First-principles data

(001)-oriented tetragonal intermetallic PtPd4Cu4 surface in I4/mmm, slab thickness = 3.7 Å
functional: r2SCAN
density of states N(E) averaged over approximately EF ± 0.2 eV: 0.962 states/eV per atom

monoclinic ordered Sb2S0.5Te2.5 in Cm
functional: LDA
remark: doubtful: it includes the strain energy of another functional's geometry
ΔHf: -0.13 eV atom⁻¹

trigonal calcium lead bromide (Ca2PbBr6) in P-31m, (10-10) slab, slab thickness = 6.3 Å
functional: LDA
valence band maximum below the vacuum level: 6.44 eV

orthorhombic Al8PAs6Sb in Pmm2, Te on the Sb site, site fraction 1/4
functional: r2SCAN
remark: doubtful
substitutional energy: 0.32 eV

ScIn3GaN5 in R3m
functional: r2SCAN+rVV10
electron band mass: 0.13 mₑ

tetragonal iron(III) fluoride in I41/amd, Pb on the Fe site, site fraction 1/8
functional: PBEsol
remark: doubtful: the moment doesn't fit the electron count, so bands are partly filled on this k-mesh
net spin magnetization integrated over the cell: 4.244 μB
largest on-site spin moment: 3.973 μB

orthorhombic intermetallic TiMoPd6 in Pmm2, neutral vacant Ti site, 32-site supercell, all Δμ = 0 relative to the elemental phases
functional: PBEsol
formation energy: 3.75 eV

tetragonal potassium lithium chromium oxide (KLiCrO4) in I-4, Ta on the Cr site, site fraction 1/4
functional: r2SCAN
a: 5.557 Å
c: 8.173 Å
per-atom volume change ΔV/V0: 3.682 %